First-principles data

all-electron r²SCAN ΔSCF on r²SCAN+rVV10 geometries gives an F atom (bonded to B; one of 3 alike) of gaseous boron trifluoride (BF3) (isolated molecule) a core-level F 1s binding-energy shift (relative to F bonded to H in gaseous HF) of 0.48 eV.
LAK on r²SCAN geometries gives an In atom (bonded to 5 O at 2.06 to 2.25 Å) in amorphous In-Ga-O with In:Ga = 2:1 (pristine, quenched model 6) (remark: such values missed their lab check, which had only other elements; a learned potential made the glass) a quadrupole coupling C_Q of ¹¹⁵In of 172 MHz.
PBE0-D3(BJ)/SMD//B3LYP-D4 gives Si-O bond breaking by HF$_{2}$⁻(aq) in SiO$_{2}$ modeled as a SiF$_{3}$-OSiH$_{3}$ cluster (microsolvated with 1 extra H2O, 1 mol·L⁻¹ etchant, associative (via adduct)) (remark: this method missed its lab check; the change with temperature is unreliable; with so few waters the barrier may be far off) a log10 of the Eyring rate per bond in s⁻¹ (80 °C, 1 mol/L of etchant) of 6.9.
r²SCAN+rVV10 gives the band of the rock of CH3 bonded to Al (mixed with the rock of CH3 bonded to Al and Hf; 2 modes per cell) at the reacting site after the step O-H* + AlMe3 → O-AlMe2* + CH4 on hydroxylated m-HfO$_{2}$($\bar{1}$11) with 2.3 terminal and 2.3 bridging OH groups per nm² (1.3 nm² supercell) (remark: the product may have lower forms) a share of the named motion in the band of 36 %.
DFT-r2SCAN predicts that a nearest-neighbor B$_{\mathrm{Si}}$–Co$_{\mathrm{i}}$ pair in diamond cubic silicon in Fd$\bar{3}$m (charge 0, C3v symmetry, local vibrational mode: the highest of 2, mainly a stretch of Si-B) has an isotope shift of the harmonic wavenumber (¹⁰B in place of ¹¹B at the defect's B) of 27.6 cm-1 and an isotope shift of the harmonic wavenumber (³⁰Si in place of ²⁸Si at a Si 2.09 Å from the defect's B) of -2.0 cm-1.
RPBE//r²SCAN+rVV10 gives the etch step *RuF3 + *F → RuF4(g) (the Ru is an adatom, and takes F from the terrace) on RuAl(110) bearing 1.0 F per nm² on the terrace (surface unit cell of 1.00 nm²) (remark: not checked against measurements; its electronic state is in doubt; r2SCAN+rVV10's magnetism here may be an artefact; the open-shell product is less sure) a reaction energy (to the separated products) of 4.12 eV, a desorption energy of the gaseous product of 3.20 eV and a desorption energy of the gaseous product (from its lowest adsorbed form found) of 3.49 eV.
r²SCAN with half a core hole gives an O atom (neighbours Ga at 1.82 Å (which has 4 O), In at 2.25 Å (6 O), In at 2.31 Å (6 O), In at 2.39 Å (6 O); 2.19 Å from the defect) at an O vacancy (charge +2; the missing O was bonded to 2 In and 1 Ga; nearest metals In at 2.0 Å, In at 2.3 Å, Ga at 2.5 Å, In at 3.1 Å and In at 3.4 Å) in amorphous In-Ga-Zn oxide (In:Ga:Zn = 2:1:1) (1 eV broadening, energy scale calibrated to ZnO's measured peak) (remark: such values missed their lab check; a learned potential made the glass; includes a lasting rearrangement of the glass) an onset of the O K-edge absorption (where the cross-section reaches 0.25 Mb) of 531.81 eV, a centroid of the O K-edge absorption (over 528 to 548 eV) of 538.30 eV, a peak energy of the O K-edge absorption (1st of 2 peaks) of 533.7 eV and a peak energy of the O K-edge absorption (2nd of 2 peaks) of 538.5 eV.
DFT-HSE06 predicts that a nearest-neighbor Ge$_{\mathrm{C}}$–S$_{\mathrm{C}}$ pair in cubic diamond (carbon) (charge -1, spin 1/2, about Cs symmetry, nucleus: C with 4 C at 1.51 to 1.59 Å, 4.17 Å from the atom with the most spin, mean of 2 alike) has a principal ¹³C hyperfine value (smallest in size) of 22.3 MHz, a principal ¹³C hyperfine value (middle in size) of 23.1 MHz, a principal ¹³C hyperfine value (largest in size) of 23.9 MHz and a core-polarization part of the isotropic ¹³C hyperfine coupling of 1.04 MHz.